amorphous SiO2 with 4.1 OH per nm², O atom (in C4H11O3Si; bonded to C and Si; accepting an H bond from O) of the adsorbed product of the step O-Si(OEt)3* + H2O → O-Si(OH)(OEt)2* + EtOH (earlier: Si(OEt)4 binds at O-H and loses OEt as EtOH), coverage 0.69 per nm² by PBEsol ΔSCF on r2SCAN+rVV10 geometries (remark: its lab check passed, but had no case like this; one small patch, and a learned potential made the glass; the surface is metastable, as it has a lower form; the product may have lower forms) => O 1s binding energy (referenced to the vacuum level of the adsorbate-free surface, calibrated to one measured line) 538.17 eV, O 1s binding energy shift relative to the substrate peak 0.01 eV